{"compound": "Ru(0001), with a quarter layer of O in hcp hollows (2×2)", "system": "surface Ru atom (bonded to 9 Ru, and to N of the adsorbate; 1.1 Å below the adsorbate-free surface's top heavy atom) beside intact adsorbed HNMe2, coverage 0.99 per nm²", "method": "r2SCAN+rVV10", "shortest bond length Ru-Ru [Å]": 2.61, "longest bond length Ru-Ru [Å]": 2.72, "bond length Ru-N (to the adsorbate) [Å]": 2.29}